## amorphous SiO2 with 4.1 OH per nm², inhibitor layer of dichlorodimethylsilane (bound by SiMe2Cl2 + H* → SiC2H6Cl* + HCl), 1.45 nm² cell
r2SCAN+rVV10 results
remark: this method missed its lab check on layers' densities and losses; one patch of a glass that a learned potential made; the slab has a lower form; this layer may not form
full-layer coverage, until sites run out or further molecules gain over 0.7 eV less than the first: 2.8 molecules per nm²

## Hf-substitutional Al in freestanding ML 1T-HfS2
dielectric-dependent range-separated hybrid r2SCAN results
remark: such values missed their lab check
charge-state transition level (+1/-1) referenced to the VBM: 0.79 eV
charge-state transition level (+1/-1) under the CBM: 2.27 eV
ε(+1/-1) vs. vacuum: -6.71 eV

## the gas-phase ion-pair formation e⁻ + W(CO)(PH3) → W(PH3)⁻ (rearranged) + CO⁺ + e⁻
r2SCAN-D4//ωB97X-D3(BJ) results
remark: not checked against measurements
E_th (thermochemical, 0 K): 13.96 eV

## rhombohedral perovskite lanthanum aluminate, point defect Cu_Al, in its lowest form at each charge
DFT-HSE06 results
remark: rough, as the host's stress is far from linear; not checked against measurements
defect relaxation volume in charge state -2 at E_F = E_VBM: 15.1 Å³
relaxation volume in charge state -2 with the Fermi level at the conduction band minimum: 18.1 Å³
biaxial strain coefficient of the formation energy ((001) plane, tensile strain positive) in charge state -2, Fermi energy at the valence-band maximum: -317 meV/%
strain derivative of the defect formation energy under uniaxial tension along [100], charge state -2, Fermi level at the VBM: -70 meV/%

## rhombohedral Ir3La [R-3m, No. 166], r2SCAN structure
r2SCAN + Boltzmann transport with a constant mean free path results
remark: this method missed its lab check
1/(e·abs(mean R_H)) at 295 K: 3.84 ×10²² cm⁻³
Hall mobility per nanometre of carrier mean free path (T = 295 K): 0.973 cm² V⁻¹ s⁻¹

## amorphous indium-zinc oxide (1:1 In:Zn), In atom (bonded to 5 O and 1 H; to 6 O without the defect; 2.27 Å from the defect) at an O vacancy holding two H (charge 0; as two H on metals; the missing O was bonded to 4 In; nearest metals In at 2.1 Å, In at 2.1 Å, In at 2.3 Å, In at 2.5 Å and In at 3.5 Å)
HSE06 on r2SCAN geometries results
remark: such values missed their lab check, which had only other elements; a learned potential made the glass; includes a lasting rearrangement of the glass
C_Q (e²qQ/h) of ¹¹⁵In: 204 MHz

## pristine Mo(110), dicarbonyl(methylcyclopentadienyl)(nitrosyl)molybdenum adsorbed on a full inhibitor layer of bis(dimethylamino)dimethylsilane (bound by SiMe2(NMe2)2 → SiC6H17N2* + ½ H2; 2.0 per nm²), less one molecule per cell,, 1.54 nm² cell
transition-state theory on r2SCAN+rVV10 results
remark: not checked against measurements; the adsorbed molecule has taken so much charge that it has all but reacted; with estimated vibrations
Arrhenius E_des for intact molecular desorption at 250 °C: 6.77 eV
log10 of the pre-exponential for desorption of the adsorbed molecule without reaction, in s⁻¹, at 250 °C: 21.4
log10(k_des/s⁻¹) for molecular desorption at 150 °C: -59.3
log10(k_des/s⁻¹) for molecular desorption at 250 °C: -43.9
log10(k_des/s⁻¹) for molecular desorption at 350 °C: -33.4

## C [Fd-3m], Se on C's site, charge +2, no free-carrier scattering
PBEsol (partly with r2SCAN force constants) + T-matrix and Boltzmann transport results
remark: the same calculation in r2SCAN missed its lab check on dopants that give free carriers; rough, as it's largely extrapolated to long waves; from a small supercell, whose images affect the defect strongly
phonon heat conductivity for 1 × 10²¹ defects per cubic centimeter at 300 K: 164 W/mK

## Si-terminated bare CoSi2(111) surface (outermost trilayer Si-Co-Si), N atom (in N2; bonded to N, and to Co of the surface) of reacted N2O (split into N2 (on Co) and O (on Si)), coverage 0.91 per nm²
PBEsol ΔSCF on r2SCAN+rVV10 geometries results
remark: not checked against measurements; other products may be lower
core-level N 1s binding-energy shift (relative to N bonded to N and O in gaseous N2O, after adding the adsorbate-free surface's work function): -7.10 eV

## gaseous WF5(OtBu), name: (tert-butoxo)pentafluorotungsten
ωB97M-V//ωB97X-D3(BJ) results
remark: not checked against measurements
vertical IP: 11.77 eV
electron affinity at the fixed neutral geometry: 1.89 eV
electron affinity (adiabatic): 2.47 eV
anion VDE: 3.11 eV

## OSG (SiCOH) with one methyl group per Si atom (modeled as Si22C22O33H66), one H2 molecule, at one cell's bottleneck, centred 1.74 Å from the nearest atom of the undisturbed glass, closest contact H to H 2.20 Å
rev-vdW-DF2 on r2SCAN+rVV10 geometries results
remark: not checked against measurements; the glass is a bond-switching model
bottleneck energy of the easiest permeation path through the glass, relative to the permeant in vacuum: 0.09 eV
energy barrier for diffusion along the easiest path through the glass (highest point minus lowest-energy site): 0.20 eV

## Cu2O(100) with 5.6 bridging OH/nm² (model of native copper oxide), reaction O-H* + HfCp(OMe)3 → O-Hf(C5H5)(OMe)2* + MeOH (HfCp(OMe)3 = (cyclopentadienyl)trimethoxohafnium), 1.43 nm² cell
r2SCAN+rVV10 results
d_TS(H–O) of the bond formed in the reaction: 1.21 Å
d_TS(Hf–O) of the bond formed in the reaction: 2.19 Å
d_TS(O–H) of the bond cleaved in the reaction: 1.21 Å
d_TS(Hf–O) of the bond cleaved in the reaction: 2.17 Å
lower bound on the magnitude of the imaginary vibrational frequency at the transition state: 888 cm-1
zero-point vibrational energy (ZPVE) correction to the transition-state energy vs separated reactants: -0.05 eV

## BuOH adsorbed on Si0.5Ge0.5(100)-(2×1), with one H on each dimer atom, coverage 0.82 per nm², intact
r2SCAN+rVV10 results
remark: one random arrangement of the alloy
shortest adsorbate-surface H(ads)···Ge(surf) contact (non-bonded): 2.88 Å

## H-covered Si(001)-2×1, strained by +3.0% in its plane, reaction SiH4(g) + H* → SiH3* + H2(g) (exchange with a surface group; the molecule's Si atom gives one of its own H atoms to the leaving group, and takes the surface's) at a surface Si atom, 2.51 nm² cell
RPBE//r2SCAN+rVV10 results
remark: not checked against measurements
reactant adsorption energy (negative if bound): 0.16 eV
energy of reaction between isolated reactants and isolated products: 0.01 eV
reaction energy from separated reactants to adsorbed products, before desorption: 0.01 eV
desorption energy of the volatile product: 0.00 eV

## β-Ga2O3 [C2/m], He migration by the interstitial mechanism, path: the lowest for long-range travel along one line, charge 0
DFT-r2SCAN results
remark: not checked against measurements
migration barrier: 0.61 eV
ΔV_m (> 0 if the migration barrier rises under compression): 2.2 Å³
biaxial strain sensitivity of the activation energy for migration, (001) plane, tension positive: -41 meV/%
slope of the hopping barrier versus tensile strain for uniaxial loading along [100]: -18 meV/%

## Ru [P63/mmc], W migration by the vacancy mechanism, on Ru's site, paired with a vacancy of Ru
DFT-r2SCAN results
Bader atomic charge of tungsten in the transition-state configuration: 0.91 e
m_W at the TS: 0.0 Bohr magnetons
saddle-point relaxation volume: 0.7 Å³
minimum W-Ru distance at the transition state: 2.65 Å

## one Ir atom on substrate-free monolayer 1H-MoS2 with one vacant Mo site
RPBE on r2SCAN+rVV10 geometries results
remark: the same calculation in r2SCAN+rVV10 missed its lab check
adsorption energy at the most stable site, relative to the isolated atom (positive = bound): 9.24 eV
energy of the lowest-energy site referenced to the adatom on the pristine sheet: -6.80 eV

## monoclinic IGZO [P2/m, No. 10], point defect P_O, with its cations ordered, on the O site with 3 In + 1 Zn neighbours at a mean 2.12 Å, net spin 0 μB at charge +7 and 1 μB at charge +6, in a metastable form at charge +7
DFT-HSE06 results
remark: it has rearranged away from the named sites; one charge is never the lowest (negative U); an unsure charge correction
ΔQ (+7/+6): 10.47 amu^½ Å
largest single-atom relaxation between charge states +7 and +6: 0.71 Å

## interstitial C at the coincidence interface of Al3Sc(111) with two sheets of graphene, one solute atom per 0.87 nm², matched at 3:16 surface cells, rotated by 30°, graphene strained by 1.8% and 1.8%
r2SCAN+rVV10 results
remark: not checked against measurements; an idealized interface, with no sites tried inside the graphene; may not be fully relaxed
free-surface segregation energy from an interstitial site in bulk Al3Sc (negative if bound) (solute on the graphene fracture surface): 5.43 eV

## amorphous multicomponent oxide with In, Ga and Zn cations in a mole ratio of 1:1:2, O atom (neighbours Ga at 1.91 Å (which has 3 O), Zn at 2.11 Å (4 O), In at 2.12 Å (5 O), In at 2.31 Å (6 O); 2.36 Å from the defect) at an O vacancy (charge 0; the missing O was bonded to 1 In, 1 Ga and 1 Zn; nearest metals Ga at 1.4 Å, In at 1.8 Å, Zn at 2.4 Å, Zn at 3.2 Å and Zn at 3.3 Å)
DFT-r2SCAN results
remark: such values missed their lab check; a learned potential made the glass; the sign means little, as η is near 1
¹⁷O quadrupole coupling C_Q (eQV_zz/h): 3.24 MHz
electric field gradient asymmetry parameter: 0.95

## SiO2 etching by aqueous HF2⁻ plus NH4⁺ (cluster SiF3-OSiH3, Si-O bond broken), 3 further explicit waters, etchant at 1 mol/L, its parts already together, an alternative to the lowest path found, associative path
LC-ωPBE-D3(BJ)/SMD//B3LYP-D4 results
remark: this method missed its lab check
Gibbs free energy barrier at 25 °C (largest rise from the reactants or any preceding minimum): 28.6 kJ/mol

## clean α-Al2O3(0001) surface, surface O atom (bonded to 3 Al, and to Al of the adsorbate; 0.1 Å below the adsorbate-free surface's top heavy atom; one of 3 alike) beside intact adsorbed AlCl3, coverage 0.73 per nm²
r2SCAN on r2SCAN+rVV10 geometries results
Bader charge on O in the ground state: -1.68 e
Bader charge on core-ionised O, counting the hole's positive charge: -0.97 e

## clean C54-TiSi2(001), Si atom (bonded to 2 H and 2 I) of intact adsorbed SiH2I2, coverage 0.64 per nm²
r2SCAN ΔSCF on r2SCAN+rVV10 geometries results
remark: not checked against measurements; the thin slab distorts; the surface is metastable, as it has a lower form; at best metastable, as a reacted form is lower
Si 2p3/2 core-electron binding energy shift (ΔCEBE) from Si attached to 2 H and 2 I in an isolated SiH2I2 molecule after adding the work function of the surface without adsorbate: -3.14 eV
ΔE_B(Si 2p3/2), initial-state part (vs. Si bound to 2 H and 2 I in gas-phase SiH2I2, adsorbate-free surface WF added): 0.27 eV
final-state (screening) part of the Si 2p3/2 shift (relative to Si bonded to 2 H and 2 I in gaseous SiH2I2, after adding the adsorbate-free surface's work function): -3.41 eV

## gas-phase reaction e + Pb(OH)4 → OH⁺ + Pb(OH)3 + 2e
ωB97M-V//ωB97X-D3(BJ) results
remark: not checked against measurements
E_th (thermochemical, 0 K): 15.47 eV